* Ca23ZrW7PoO48 in P-1, #2: r2SCANh calculated bandgap 1.96 eV
* Ca2CoSi in P4/nmm, #129: r²SCAN calculated bandgap 0.00 eV
* Ho3TaO7 in P1: HSE (remark: 4f levels left out) calculated bandgap 5.16 eV
* Pd12GaTe20Cl3 in P-3m1, #164: r2SCAN+rVV10 calculated bandgap 0.00 eV
* KBa2PCl2 in P63/mmc, #194: HSE calculated bandgap 2.07 eV
* Sr6MgTh6F30 in R-3, #148: r2SCAN+rVV10 calculated bandgap 0.50 eV
* Tl8Ru8O27 in C2, #5: r2SCAN+U calculated bandgap 0.31 eV
* Cu2HgSiTe3S in Cm: HSE06+D3 calculated bandgap 0.90 eV
* CuNiAlBr6 in R3: r²SCAN calculated bandgap 1.24 eV
* (AsH3)(H2S)7(As4S4)4 in P1: HSE calculated bandgap 2.81 eV
* Pd8Be7Al in Pm-3m, #221, non-spin-polarized: r²SCAN calculated bandgap 0.00 eV
* BaLuHO2 in P212121, #19: DD-r2SCANH with spin-orbit coupling calculated bandgap 5.78 eV
* SnV11S16 in P2/m, #10: HSE calculated bandgap 0.44 eV
* GdYGa18B4N24 in P1, #1: r²SCAN calculated bandgap 2.51 eV
* RbPd2Ge2 in I4/mmm, #139: r2SCAN+rVV10 calculated bandgap 0.00 eV
* Hg2GeO4 in Fddd, #70: HSE calculated bandgap 2.48 eV